Computed values

[DFT-PBEsol] Y2ZrN3 (C2/m): calculated band gap = 0.00 eV